DFT results

| formula | theory | remark | Hirshfeld charge on the Ru in the product [e] |
|---|---|---|---|
| gas-phase oxidative addition Ru(CH3)Cp(CO) + CH3CH2I → Ru(C2H5)(CH3)CpI(CO) | ωB97X-D3(BJ) | - | 0.38 |
| RuH2(PF3)3 + HI → RuH3I(PF3)3 (gas phase, oxidative addition) | ωB97X-D3(BJ) | a species has a lower, rearranged form | 0.06 |